Calculated properties

According to LDA, MgY2Se4 (space group Aem2) (remark: doubtful: it includes the strain energy of another functional's geometry) has an energy relative to the I-4 ordering of 8.488 meV/atom. According to MS1, MgAg2GeSe4 (space group Ama2) (remark: doubtful: it includes the strain energy of another functional's geometry) has an energy relative to the I-4 ordering of 9.095 meV/atom. According to PBEsol, CsRb2ReO4 (space group P-42_1m) has an energy relative to the I-4 ordering of -1.951 meV/atom and a hole conductivity effective mass (directional harmonic mean) of 3.648 m₀. According to HSE06, Cd2SnSiAs4 (space group Aem2) (remark: doubtful: it includes the strain energy of another functional's geometry) has an energy relative to the I-4 ordering of 25.76 meV/atom.